Computed values

amorphous hydrogenated silicon with 10 at.% hydrogen content (simulated as H12Si108), reaction Si-H + H2S → Si-SH + H2 of one molecule with one Si-H bond, at one 1.49 Å bond picked as typical, with the attacked Si bonded to 2 H and 2 Si, and the leaving H to 1 Si, before the molecule comes / r²SCAN+rVV10 (remark: a learned potential made the glass) / Bader charge of the attacked Si 1.39 e / Bader charge of the leaving H -0.64 e
NaCl-type AlN with 8.33% Ga and 8.33% Lu substitution on the cation sublattice, stress-free, Al40Ga4Lu4N48 SQS supercell, one configuration / r²SCAN+rVV10 / mean Bader charge of Al 2.54 e / mean Bader charge of Lu 1.95 e / mean Bader charge of Ga 1.75 e / mean Bader charge of N -2.42 e
Al3InP4 (P-43m, cubic), point defect Ca_In, ordered alloy, chemical potentials referenced to the elemental phases / HSE06 (remark: a lower state may be missing; not checked against measurements) / formation energy with Fermi level in mid gap 0.19 eV / most stable charge with Fermi level in mid gap -1 e / formation energy with Fermi level at valence band top (charge +1) 0.96 eV / formation energy with Fermi level at valence band top (charge -1) 1.39 eV
clean monoclinic HfO2(-111) surface, Co atom (in C12H10Co2O6; bonded to 5 C and Co, and to O of the surface) of reacted dicobalt hexacarbonyl tert-butylacetylene (rearranged), adsorbed at a surface density of 0.76 × 10¹⁴ per cm² / r²SCAN ΔSCF on r²SCAN+rVV10 geometries (remark: not checked against measurements; other products may be lower; less sure for a transition metal in a compound) / initial-state part of the Co 2p3/2 shift (relative to Co bonded to 5 C and Co in gaseous CCTBA) 0.73 eV
the reaction SiH3Cl* → SiH2Cl* + H* on Si-terminated tetragonal MoSi2(112) precovered with 4.0 N(CH3)2 per nm², 1.24 nm² cell / RPBE//rev-vdW-DF2 (remark: not checked against measurements) / reaction energy (each species adsorbed separately) 0.07 eV
the reaction Ti(CH3)Cl3* → TiCl3* + CH3* on Al-terminated Al3Ti(110) precovered with 10.7 C per nm², 1.4 nm² cell / RPBE//rev-vdW-DF2 (remark: the layer has a lower arrangement that the search missed; the surface itself rearranges; counts from the reactant's rearranged layer; the top may be too high, as its layer is in a higher form than the reactant's; may include a further rebuilding of the surface; any barrier to entering the layer is left out) / energy of the transition state relative to the gas-phase reactant -1.85 eV
hydroxylated bixbyite Y2O3(111), with 3.1 bridging OH per nm², surface Y atom (bonded to 6 O, and to Cl of the adsorbate; 0.9 Å below the adsorbate-free surface's top heavy atom) beside reacted MoO2Cl2 (split into ClMoO2 (on O and Y) and Cl (on Y)), coverage 0.52 per nm² / PBEsol ΔSCF on r²SCAN+rVV10 geometries (remark: its lab check passed, but had no case like this; other products may be lower; less sure for a transition metal in a compound) / core-level Y 3d5/2 binding-energy shift (relative to the substrate's own line) 0.50 eV
amorphous Ga-Zn oxide (Ga:Zn = 1:2), random O atom, defect-free / r²SCAN with a full core hole (remark: such values missed their lab check; a learned potential made the glass) / onset of the O K-edge absorption (where the cross-section reaches 0.25 Mb, with 1 eV broadening, calibrated to ZnO's measured peak, mean over the 11 sites where it's bonded to 1 Ga and 2 Zn) 532.22 eV / onset of the O K-edge absorption (where the cross-section reaches 0.25 Mb, with 1 eV broadening, calibrated to ZnO's measured peak, mean over the 18 sites where it's bonded to 1 Ga and 3 Zn) 532.52 eV / onset of the O K-edge absorption (where the cross-section reaches 0.25 Mb, with 1 eV broadening, calibrated to ZnO's measured peak, mean over the 6 sites where it's bonded to 4 Zn) 532.15 eV / centroid of the O K-edge absorption (over 528 to 548 eV, with 1 eV broadening, calibrated to ZnO's measured peak, mean over 56 sites) 538.67 eV / centroid of the O K-edge absorption (over 528 to 548 eV, with 1 eV broadening, calibrated to ZnO's measured peak, lowest of 56 sites) 538.27 eV / centroid of the O K-edge absorption (over 528 to 548 eV, with 1 eV broadening, calibrated to ZnO's measured peak, highest of 56 sites) 539.09 eV